Ca2MnPt4Ga3 [P-4m2] was studied in DFT (r2SCAN), where its second-order elastic constant C11 equals 145 GPa, its second-order elastic constant C12 equals 91.9 GPa, its second-order elastic constant C13 equals 99.0 GPa, its second-order elastic constant C33 equals 177 GPa, its second-order elastic constant C44 equals 38.9 GPa and its second-order elastic constant C66 equals 50.7 GPa.

Within DFT (r2SCAN), MgOs3B4 [Cmcm, No. 63] is found to have a second-order elastic constant C44 of 120 GPa, a second-order elastic constant C55 of 149 GPa and a second-order elastic constant C66 of 201 GPa.

Within DFT (r2SCAN), Ni2Rh5 [I4/mmm, No. 139] is found to have a second-order elastic constant C11 of 462 GPa, a second-order elastic constant C12 of 123 GPa, a second-order elastic constant C13 of 187 GPa, a second-order elastic constant C33 of 343 GPa, a second-order elastic constant C44 of 175 GPa and a second-order elastic constant C66 of 112 GPa.

TlAlS2 [C2/c, No. 15] was studied in r2SCAN+rVV10, where its second-order elastic constant C46 equals 0.1 GPa.

Within DFT (r2SCAN), danburite (CaSi2B2O8) is found to have a second-order elastic constant C44 of 65.6 GPa, a second-order elastic constant C55 of 90.0 GPa and a second-order elastic constant C66 of 61.5 GPa.

CrNiIr2 [Pmmm, No. 47] was studied in DFT (r2SCAN), where its second-order elastic constant C44 equals 195 GPa, its second-order elastic constant C55 equals 115 GPa and its second-order elastic constant C66 equals 192 GPa.

Within DFT (r2SCAN), ScNi [Cmcm, No. 63] is found to have a second-order elastic constant C11 of 112 GPa, a second-order elastic constant C12 of 71.7 GPa, a second-order elastic constant C13 of 95.1 GPa, a second-order elastic constant C22 of 151 GPa, a second-order elastic constant C23 of 98.0 GPa and a second-order elastic constant C33 of 145 GPa.

Within DFT (r2SCAN), ZrNbB3 [Cmcm, No. 63] is found to have a second-order elastic constant C11 of 456 GPa, a second-order elastic constant C12 of 137 GPa, a second-order elastic constant C13 of 146 GPa, a second-order elastic constant C22 of 563 GPa, a second-order elastic constant C23 of 84.6 GPa and a second-order elastic constant C33 of 559 GPa.

Bi2ZnTiO6 [Cm, No. 8] was studied in r2SCAN+rVV10, where its second-order elastic constant C44 equals 32.6 GPa, its second-order elastic constant C55 equals 36.7 GPa, its second-order elastic constant C66 equals 27.8 GPa, its second-order elastic constant C15 equals 7.6 GPa, its second-order elastic constant C25 equals 6.0 GPa and its second-order elastic constant C35 equals 8.5 GPa.

EuZn2 [Imma] was studied in DFT (r2SCAN), where its second-order elastic constant C44 equals 18.2 GPa, its second-order elastic constant C55 equals 21.4 GPa and its second-order elastic constant C66 equals 10.2 GPa.

Within DFT (r2SCAN), Ag5F2 [C2/m, No. 12] (remark: elastically unstable) is found to have a second-order elastic constant C46 of 11.8 GPa.

β-V2O(PO4) [I41/amd, No. 141] was studied in r2SCAN+U, where its second-order elastic constant C11 equals 323 GPa, its second-order elastic constant C12 equals 133 GPa, its second-order elastic constant C13 equals 116 GPa, its second-order elastic constant C33 equals 225 GPa, its second-order elastic constant C44 equals 97.7 GPa and its second-order elastic constant C66 equals 111 GPa.